Simulation summary

With hybrid DFT (HSE06), we obtain for SbNOF6 (R3) a calculated band gap of 4.73 eV.